First-principles data

rev-vdW-DF2 on r²SCAN+rVV10 geometries gives one H2O molecule on free-standing graphene with a four-atom hole (one C and its three neighbours) (transition-state structure for through-plane transport) (remark: the spin state depends on the k-mesh) a net magnetic moment of 0.70 Bohr magnetons.